InNbO₄ in No. 63 by vdW-DF-C09 (remark: doubtful: it includes the strain energy of another functional's geometry) -> formation energy -2.3 eV per atom